| crystal | case | functional | r<sub>min</sub>(Br–Ta), charge state q = +2 [Å] | displacement of Br from the lattice site in charge state +2 [Å] |
|---|---|---|---|---|
| anosovite-type Ta<sub>3</sub>N<sub>5</sub> | bromine at the nitrogen position, Wyckoff position 8f, coordinated by 3 Ta at 2.01 Å on average | r²SCAN | 2.53 | 1.08 |